## Rb2BrI (P4/mmm), (110) surface, 7.1 Å film
PBEsol results
E_surf: 0.09 J m-2

## ruthenium (311) (Fm3̄m), film 9.2 angstroms in thickness
PET-MAD-S 1.6 (machine-learned potential) results
E_surf: 3.01 J m-2

## ordered Sn₀.₅Ge₀.₅C (Cm)
PBEsol results
average bond length from Sn to its 4 closest atoms: 2.169 Å
average bond length from Ge to its 4 closest atoms: 1.990 Å

## CdZnCl4 (C2/m), sheet, 1 layer
PBEsol+D3(BJ) results
computed direct band gap: 4.417 eV

## Sr4HfTiZr2O12 (P4/m)
PBEsol results
formation energy per atom: -3.39 eV per atom

## Ti₆GaAl₅ (C2/m), neutral aluminum vacancy (V_Al) (site 1 of 3), 36 atoms per supercell, pure elements as reference
MACE-MPA-0 (machine-learned potential) results
formation energy: 2.61 eV

## Li₂AgSn₂ (I4₁/amd)
PBEsol results
volume: 20.5 Å³ per atom

## MoCo, slab model of the (101) surface, approximately 8 Å thick, {111} in cubic notation, with nickel replacing the outermost cobalt
LDA (VWN) results
near-Fermi-level density of states (DOS, window half-width ≈ 0.2 eV): 0.905 states/eV per atom

## ordered Sn₀.₁₂₅Si₀.₈₇₅C (Pm), neutral lithium interstitial (Liᵢ), 32 atoms per supercell, pure elements as reference
PBE+D3 results
remark: doubtful: it includes the strain energy of another functional's geometry
formation energy: 2.35 eV

## rock-salt zirconium carbide (Fm3̄m), phosphorus substituting for carbon (P_C), substitution level 1/16
MACE-MPA-0 (machine-learned potential) results
substitution energy: 0.01 eV

## Zn₆Te₅Se (P31m)
HSE03 results
computed largest Eg near the Fermi energy: 1.873 eV
computed energy separation between the highest filled and lowest empty states: 1.873 eV

## zirconium disilicide (001) (Cmcm), film 9.1 angstroms in thickness
PBEsol results
computed Eg: 0.00 eV
expt.: bulk ZrSi2 (Cmcm): band gap = 0 eV (metallic, no gap)

## Ca2PdCd (Amm2), (010) surface, 6.2 Å film
revPBE results
electron work function: 2.99 eV

## GST124 (R3m), 2D sheet, 2L
optB88-vdW results
remark: doubtful
electron work function: 4.42 eV

## 2H-silicon carbide (112̄0) (P6₃mc), film thickness: 12.3 Å, termination: H
PBEsol results
IP: 4.99 eV

## AuPdSn2, (11-20) film, about 8 Å thick, with In for the outermost Sn
PBEsol results
electron work function: 4.28 eV

## BiSb₃S₆ (Cm)
rev-vdW-DF2 results
mh* (harmonic average over directions): 1.296 m0

## zinc-blende GaN (F-43m)
PBE results
incompressibility: 170 GPa
expt.: GaN (P63mc): bulk modulus = 204 GPa (300 K)

## AgIn₂ (101̄1) (P3̄m1), film 8.1 angstroms in thickness
PBE results
computed Eg: 0.00 eV
expt.: bulk AgIn2 (C16, I4/mcm): band gap = 0 eV (a metal, no gap)

## Sn3SiGe4 (Fmm2)
r2SCAN results
average bond length from Si to its 4 closest atoms: 2.509 Å

## PbZrSeS2 (Pm)
rev-vdW-DF2 results
ρ: 5.712 g/cm3
⟨dNN⟩: 2.634 Å
lattice constant a: 6.545 Å
b-axis lattice constant: 3.782 Å
unit-cell parameter c: 10.59 Å
lattice parameter β (conventional cell): 101.8 deg

## CrFeB4 (P-6m2), Co substituting for Fe, 1 in 4
RPBE results
remark: doubtful: it includes the strain energy of another functional's geometry
substitution energy: 0.21 eV

## Ta3CN2 (Amm2), (010) surface, 18.3 Å film
PBE results
remark: doubtful: it includes the strain energy of another functional's geometry
E_surf: 3.28 J m-2

## Hf₂CN (110) (P4/mmm), film 4.6 angstroms in thickness
PBE results
near-Fermi-level density of states (DOS, window half-width ≈ 0.2 eV): 0.336 states/eV per atom